PBE0@PBE gives a (110)-oriented film of indium(III) phosphide (≈8 Å thick, P → Sb substitution at the outermost P sites) a CBM depth below vacuum of 3.17 eV. DFT (PBEsol) gives a (010)-oriented surface of cobalt tungsten phosphide CoWP (space group Pnma) (7.5 Å thick film) a work function Φ of 4.91 eV. HSE06+D3(BJ) predicts that the (110) surface of chalcopyrite CdGeAs2 (space group I-42d) (6.3 Å film) has a valence band maximum below the vacuum level of 5.54 eV. DFT (PBE) gives a neutral oxygen vacancy (4-fold site) in lanthanum yttrium oxide (space group P3m1) (vs. pure elements, 30 atoms/cell) a ΔEf of 6.53 eV. DFT (PBEsol) gives a nanosheet of GeBiSbTe4 a CBM depth below vacuum of 4.32 eV. DFT (PBE) predicts that the (100) surface of In2AlAs3 (space group I-4m2) (8.4 Å film) has a CBM depth below vacuum of 3.92 eV. DFT (PBE) predicts that a neutral copper interstitial defect in α-quartz germanium oxide (in the germanium-rich limit, using a cell of 27 atoms) (remark: doubtful: it includes the strain energy of another functional's geometry) has a ΔEf of 2.57 eV. DFT (PBEsol) predicts that a hafnium atom occupying a titanium lattice site in Ti2CS (space group P6_3/mmc) (1 out of 16) has a near-Fermi-level density of states (DOS, window half-width ≈ 0.4 eV) of 0.290 states/eV per atom. r2SCAN+D3(BJ)-ATM gives the neutral oxygen self-interstitial in SnGeO4 (space group Cmmm) (vs. pure elements, 24 atoms/cell) a ΔEf of 2.18 eV. GFN1-xTB (tight binding) gives SnGeSi10 (space group Pm) a Voigt–Reuss–Hill shear modulus of 41.42 GPa, an E_VRH of 106.4 GPa, an ω_max(Γ) of the simulation cell of 468.5 cm-1, an E_mix (ref. GeSi5 and SnSi5, both P2/m) of -20.77 meV/atom, a VRH Poisson's ratio of 0.284 and a hardness (Vickers, empirical estimate) of 6.254 GPa. r2SCAN+rVV10 predicts that a (101)-oriented surface of barium cobalt arsenide BaCo2As2 (space group I4/mmm) (3.7 Å thick film) (remark: doubtful) has a highest spin moment of any atom of 1.475 μ_B. HSE06@PBE predicts that a sheet of HfZrP2ICl (remark: doubtful: the step to a band edge, which was taken from another method's bands, may not hold here) has a CBM depth below vacuum of 4.01 eV.